Computed values

Calculations on a pair made of sulfur on the carbon site and vanadium on the silicon site in 4H-carborundum (4H polytype, charge 0, spin 3/2, on the quasi-cubic site of C and the quasi-cubic site of Si, about Cs symmetry, nucleus: Si with 4 C at 1.83 to 1.93 Å, 2.71 Å from the atom with the most spin, mean of 2 alike) with HSE06 (remark: the isotropic part lacks core polarization) yield an isotropic hyperfine interaction with the ²⁹Si nucleus of -8.31 MHz and a ²⁹Si dipolar hyperfine coupling T (A∥ = a_iso + 2T) of -0.42 MHz.
Calculations on iridium at an interstitial site in beta-trisilicon tetranitride (charge +2, spin 1/2, about Ci symmetry, nucleus: Ir with 6 N at 2.26 to 2.54 Å, part of the defect and with the most spin) with r2SCAN on HSE06 geometries yield a net spin within the atom's Voronoi cell of 0.722 electrons.
Calculations on solute Bi atoms in tantalum(III) nitride (TaN) (P-62m, No. 189) (chemical potentials bounded by the elemental phases or spontaneous vacancy formation, competing compounds not considered) with r2SCAN (remark: this method missed its lab check; may not be converged with the cell's size; this route is in doubt) yield an equilibrium activation energy for diffusion by the Ta vacancy mechanism, relative to its most stable site (Ta-rich limit) of 7.65 eV and an equilibrium activation energy Q for diffusion via Ta vacancies in the N-rich limit, measured from its lowest-energy site of 4.95 eV.
With r2SCAN, we obtain for a lanthanum–phosphorus defect pair (La_Zr–P_Si) in zircon-type ZrSiO4 (charge 0, C2v symmetry, local vibrational mode: the only one) (remark: its lab check passed, but had no case like this; may lie within the host's longitudinal optical band) a harmonic vibrational wavenumber of 1130 cm-1.
With ωB97M-V//r2SCAN+rVV10, we obtain for AlEt3 adsorbed on hydroxylated wurtzite ZnO(0001), with 5.6 bridging OH per nm² (coverage 0.92 per nm², reacted: split into AlC4H10 (on O) and C2H5 (on Zn), 1 Al-C bond opened) (remark: not checked against measurements; the slab has an unscreened polarization field; counts from the monomer, though the vapour can be largely dimers; other products may be lower) an energy of reactive adsorption from the gas phase, negative for exothermic adsorption of -3.52 eV.
With r2SCAN, we obtain for interstitial Pd in amorphous Ru46W28N26 (inserted into the largest voids, then relaxed, average over sites) (remark: a learned potential made the glass) a net atomic charge of Pd at its resting site from Bader analysis of -0.17 e, a Bader volume of Pd at its equilibrium site of 16.2 Å³, an atomic magnetic moment of Pd at a local energy minimum of 0 Bohr magnetons and a distance from Pd to its nearest neighbor at rest of 2.26 Å.
With rev-vdW-DF2, we obtain for the sublimation 1/2 Ti2(thd)2(OiPr)6(s) → TiC20H40O5(g) (molecular crystal in P-1, 1 formula unit in the primitive cell, hypothetical structure modelled on the Hf analogue, disorder replaced by one ordered configuration) (remark: this method missed its lab check on differences between like compounds; probably too high, as the crystal has no thermal expansion or disorder; a very soft mode may overstate the entropy and pressure) a subl. entropy (298 K, 1 bar) of 317 J/(mol K).
With harmonic transition-state theory on r2SCAN+rVV10//rev-vdW-DF2, we obtain for the N2H4* → 2 NH2* step on Ru(0001) bearing an adlayer of 5.9 CH3/nm² (in-plane cell area 1.02 nm²) (remark: the same calculation in rev-vdW-DF2 missed its lab check on clean surfaces' barriers) a log₁₀ of the forward rate constant k_f (s⁻¹) at 200 °C of 10.0, a log₁₀ of the forward rate constant k_f (s⁻¹) at 300 °C of 10.5, a log₁₀ of the forward rate constant k_f (s⁻¹) at 400 °C of 10.9 and a log10 of the reverse reaction rate per site in s⁻¹ at unit coverages and 300 °C of -4.6.